tetragonal Zr4Fe4Si7 (space group I4/mmm) by r2SCAN meta-GGA → mean interband ε2 from 800 to 2500 nm 36
tetragonal TiHg2Cd (space group P4/mmm) by r2SCAN meta-GGA → mean interband ε2 from 800 to 2500 nm 22
Zr2Ti2N3 (space group C2/m) by r2SCAN meta-GGA → mean interband ε2 from 800 to 2500 nm 33
hexagonal Sc3Ru3GeAs2 (space group P-62m) by r2SCAN meta-GGA → mean interband ε2 from 800 to 2500 nm 12